Calculated properties

| crystal | symmetry | theory | remark | conduction-band effective mass [m_e] |
|---|---|---|---|---|
| AcCN2F | P2_1/m | mBEEF | - | 0.99 |
| Ca5MgTe4S2 | C2/m | hybrid DFT (HSE06) | doubtful | 0.38 |